DFT results

We ran RPBE + transition-state theory with r²SCAN vibrations on W5Si3 (I4/mcm) (0.2 at.% excess Si) (remark: the same calculation in r2SCAN missed its lab check on diffusion in compounds; leaves out a mechanism that could be faster; a lower path may exist) and found that its Ea of W net-transport diffusivity (not tracer) at 300 °C, ∥ c is 2.72 eV, its lg D of W parallel to c at 100 °C, mass-transport diffusivity rather than tracer diffusivity, D in cm² s⁻¹ is -39.3, its lg D of W parallel to c at 300 °C, mass-transport diffusivity rather than tracer diffusivity, D in cm² s⁻¹ is -26.5 and its lg D of W parallel to c at 400 °C, mass-transport diffusivity rather than tracer diffusivity, D in cm² s⁻¹ is -22.9.
When Al5W (P6322) (stoichiometric crystal) is calculated with RPBE + transition-state theory with r²SCAN vibrations (remark: the same calculation in r2SCAN missed its lab check on diffusion in compounds; a lower path may exist), the activation energy for net-transport (non-tracer) diffusion of W in the basal plane at 300 °C is 4.48 eV, the common logarithm of the basal-plane net-transport diffusivity (not the tracer value) of tungsten in cm²/s at 100 °C is -59.6, the common logarithm of the basal-plane net-transport diffusivity (not the tracer value) of tungsten in cm²/s at 300 °C is -38.4 and the common logarithm of the basal-plane net-transport diffusivity (not the tracer value) of tungsten in cm²/s at 400 °C is -32.6.